monoclinic CoI₃ (C2/m, No. 12), freestanding sheet, 1-layer slab; DFT (LDA); ionization potential: 5.6 eV
zinc blende beryllium polonide, (110) facet, 8.2 Å slab; HISS+SOC; ionization potential: 4.9 eV
monoclinic gallium(II) sulfide (C2/m, No. 12), freestanding sheet, layer count 2; r2SCAN+D3(BJ); ionization potential: 6.1 eV [measured: GaS (P63/mmc): ionisation energy = 6.5 eV]
HfSSe (C2/m), sheet, 2 layers; HSE06+D3(BJ); ionization potential: 6.4 eV
monoclinic AgRb₂Cl₇ (C2/m, No. 12), (010) facet, 10.3 Å slab; DFT-PBEsol; ionization potential: 6.8 eV
tetragonal AuRbC₂ (P4/mmm, No. 123), (110) facet, 15.8 Å slab; DFT (LDA); ionization potential: 4.9 eV
Ga2SeS (Pmn21), sheet, 1 layer; rVV10; ionization potential: 6.1 eV
In3PAs2 (Imm2), (100) surface, 8.5 Å film; LAK; ionization potential: 5.3 eV
trigonal GaBaGeH (P3m1, No. 156), (112̄0) facet, 10.8 Å slab; DFT-PBEsol; ionization potential: 3.7 eV
orthorhombic GaInNAs (Pmc2₁, No. 26), (110) facet, 6.6 Å slab; hybrid DFT (HSE06); ionization potential: 5.6 eV
RbLiCl2 (P4/nmm), (100) surface, 9.4 Å film; r2SCAN+rVV10; ionization potential: 6.8 eV
tetragonal PtSe (P4₂/m, No. 84), (101) facet, 9.6 Å slab; SCAN; ionization potential: 5.5 eV
Bi2Sb4SeTe8, sheet; r2SCAN+D3(BJ)-ATM (remark: doubtful); ionization potential: 5.2 eV
tetragonal calcium squarate (I4₁/amd, No. 141), (110) facet, 9.7 Å slab; hybrid DFT (HSE06); ionization potential: 7.9 eV
GaAl4N5 (I-4), (100) surface, 10.4 Å film; PBEsol+D3(BJ); ionization potential: 5.7 eV
Pb3Sn2Se2Te3 (C2/m), (100) surface, 19.1 Å film; DFT-PBEsol; ionization potential: 4.2 eV